According to r2SCAN+U, rhombohedral Cs2Mn3InF12 (space group R-3m, #166) has an electron occupation of the 5p subshell per cesium atom of 6.0, an E_F-referenced center of mass of the occupied Cs 5p partial DOS of -8.12 eV, an electron occupation of the 3d subshell per manganese atom of 5.0, an E_F-referenced center of mass of the occupied Mn 3d partial DOS of -3.13 eV, an electron occupation of the 5s subshell per indium atom of 0.4 and an E_F-referenced center of mass of the occupied In 5s partial DOS of -7.50 eV.
According to DFT-r2SCAN, Ba2RhPtGa (space group P4/nmm) has an electron occupation of the 4s subshell per gallium atom of 1.4, an E_F-referenced center of mass of the occupied Ga 4s partial DOS of -6.27 eV, an electron occupation of the 4p subshell per gallium atom of 2.4 and an E_F-referenced center of mass of the occupied Ga 4p partial DOS of -2.18 eV.
According to r2SCAN+rVV10, monoclinic Ca2CeThAs4 (space group P2/m, #10) has an electron occupation of the 5d subshell per cerium atom of 2.2, an electron occupation of the 4f subshell per cerium atom of 1.0, an occupied Ce 4f band centre relative to the VBM of -0.56 eV, an electron occupation of the 6d subshell per thorium atom of 2.5, an electron occupation of the 5f subshell per thorium atom of 0.5 and an occupied Th 5f band centre relative to the VBM of -0.86 eV.
At the r2SCAN+U+rVV10 level, monoclinic Cs4CuSb2Br12 (space group C2/m, #12) shows an electron occupation of the 5p subshell per cesium atom of 6.0, an E_F-referenced center of mass of the occupied Cs 5p partial DOS of -7.65 eV, an electron occupation of the 3d subshell per copper atom of 9.7, an E_F-referenced center of mass of the occupied Cu 3d partial DOS of -2.67 eV, an electron occupation of the 5s subshell per antimony atom of 1.9 and an E_F-referenced center of mass of the occupied Sb 5s partial DOS of -8.34 eV.
At the DFT-r2SCAN level, BaInSn3 (space group Cmcm) shows an electron occupation of the 5s subshell per tin atom of 1.5, an E_F-referenced center of mass of the occupied Sn 5s partial DOS of -7.21 eV, an electron occupation of the 5p subshell per tin atom of 2.8 and an E_F-referenced center of mass of the occupied Sn 5p partial DOS of -2.78 eV.
At the DFT-r2SCAN level, K2Hg7 (space group P-3m1) shows an electron occupation of the 3p subshell per potassium atom of 6.0, an E_F-referenced center of mass of the occupied K 3p partial DOS of -15.38 eV, an electron occupation of the 5d subshell per mercury atom of 10 and an E_F-referenced center of mass of the occupied Hg 5d partial DOS of -7.43 eV.
According to DFT-r2SCAN, tetragonal LaPdGa3Ge (space group I4mm, #107) has an electron occupation of the 4s subshell per gallium atom of 1.1, an E_F-referenced center of mass of the occupied Ga 4s partial DOS of -6.21 eV, an electron occupation of the 4p subshell per gallium atom of 1.9, an E_F-referenced center of mass of the occupied Ga 4p partial DOS of -3.36 eV, an electron occupation of the 4s subshell per germanium atom of 1.3 and an E_F-referenced center of mass of the occupied Ge 4s partial DOS of -8.40 eV.
At the DFT-r2SCAN level, monoclinic PdGa2Al8 (space group C2/m, #12) shows an electron occupation of the 4d subshell per palladium atom of 9.3, an E_F-referenced center of mass of the occupied Pd 4d partial DOS of -4.25 eV, an electron occupation of the 4s subshell per gallium atom of 1.1, an E_F-referenced center of mass of the occupied Ga 4s partial DOS of -5.72 eV, an electron occupation of the 4p subshell per gallium atom of 2.1 and an E_F-referenced center of mass of the occupied Ga 4p partial DOS of -4.52 eV.
At the DFT-r2SCAN level, cubic Y6Mg23Sb (space group Fm-3m, #225) shows an electron occupation of the 4d subshell per yttrium atom of 2.6, an E_F-referenced center of mass of the occupied Y 4d partial DOS of -1.36 eV, an electron occupation of the 5s subshell per antimony atom of 1.5, an E_F-referenced center of mass of the occupied Sb 5s partial DOS of -9.71 eV, an electron occupation of the 5p subshell per antimony atom of 3.9 and an E_F-referenced center of mass of the occupied Sb 5p partial DOS of -2.89 eV.
According to DFT-r2SCAN, orthorhombic La2NiRhSi4 (space group Amm2, #38) has an electron occupation of the 4d subshell per rhodium atom of 8.4, an E_F-referenced center of mass of the occupied Rh 4d partial DOS of -3.29 eV, an electron occupation of the 3p subshell per silicon atom of 2.8 and an E_F-referenced center of mass of the occupied Si 3p partial DOS of -3.61 eV.
According to DFT-r2SCAN, tetragonal TiFeIr4Zn2 (space group P4/mmm, #123) has an electron occupation of the 3d subshell per titanium atom of 2.9, an E_F-referenced center of mass of the occupied Ti 3d partial DOS of -2.95 eV, an electron occupation of the 3d subshell per iron atom of 6.4, an E_F-referenced center of mass of the occupied Fe 3d partial DOS of -3.86 eV, an electron occupation of the 5d subshell per iridium atom of 8.2 and an E_F-referenced center of mass of the occupied Ir 5d partial DOS of -3.01 eV.
At the DFT-r2SCAN level, monoclinic Y6CP2Te3 (space group C2/m, #12) shows an electron occupation of the 4d subshell per yttrium atom of 2.0, an electron occupation of the 2p subshell per carbon atom of 3.4, an E_F-referenced center of mass of the occupied C 2p partial DOS of -2.26 eV, an electron occupation of the 3p subshell per phosphorus atom of 4.0, an E_F-referenced center of mass of the occupied P 3p partial DOS of -3.25 eV and an electron occupation of the 5s subshell per tellurium atom of 1.6.